{"formula": "wurtzite gallium mononitride", "sg": "P63mc", "case": "complex of gallium-site magnesium and gallium-site iron (Mg_Ga–Fe_Ga), charge -1, spin 5/2, about Cs symmetry, nucleus: Mg with 4 N at 2.03 to 2.05 Å, part of the defect, 3.16 Å from the atom with the most spin", "xc": "HSE06", "remark": "the isotropic part lacks core polarization", "principal value of A(²⁵Mg) with the lowest magnitude [MHz]": -0.13, "principal value of A(²⁵Mg) with the second-largest magnitude [MHz]": -0.24, "largest-magnitude principal value of the ²⁵Mg hyperfine tensor [MHz]": -0.65}
{"formula": "h-BN", "sg": "P63/mmc", "case": "C on B's site next to Mg on B's site, at the measured lattice, charge -1, spin 1/2, about C1 symmetry, nucleus: Mg with 4 N at 1.88 to 2.23 Å, part of the defect, 2.75 Å from the atom with the most spin", "xc": "HSE06", "remark": "this charge is never the stable one; the isotropic part lacks core polarization", "principal value of A(²⁵Mg) with the lowest magnitude [MHz]": -5.63, "principal value of A(²⁵Mg) with the second-largest magnitude [MHz]": -5.73, "largest-magnitude principal value of the ²⁵Mg hyperfine tensor [MHz]": -7.53}
{"formula": "polar orthorhombic hafnium(IV) oxide", "sg": "Pca21", "case": "complex of hafnium-site magnesium and hafnium-site magnesium (Mg_Hf–Mg_Hf), charge -1, spin 1/2, about C1 symmetry, nucleus: Mg with 6 O at 2.05 to 2.30 Å, part of the defect, 3.19 Å from the atom with the most spin", "xc": "HSE06", "remark": "this charge is never the stable one; the electron may be partly the host's own; the isotropic part lacks core polarization", "principal value of A(²⁵Mg) with the lowest magnitude [MHz]": -0.45, "principal value of A(²⁵Mg) with the second-largest magnitude [MHz]": -0.47, "largest-magnitude principal value of the ²⁵Mg hyperfine tensor [MHz]": -2.05}
{"formula": "magnesium monoxide", "sg": "Fm-3m", "case": "magnesium-site osmium (Os_Mg), charge +2, spin 1, about D4h symmetry, nucleus: Mg with 6 O at 2.04 to 2.17 Å, 3.04 Å from the atom with the most spin, mean of 8 alike", "xc": "HSE06", "remark": "the isotropic part lacks core polarization", "principal value of A(²⁵Mg) with the lowest magnitude [MHz]": -0.79, "principal value of A(²⁵Mg) with the second-largest magnitude [MHz]": -0.80, "largest-magnitude principal value of the ²⁵Mg hyperfine tensor [MHz]": -1.36}